Calculations on hexagonal indium zinc sulfide (space group #156) with r2SCAN with independent particles and r2SCAN's gap, where absorption reaches 1 per μm yield an E(α = 1 μm⁻¹) of 1.17 eV.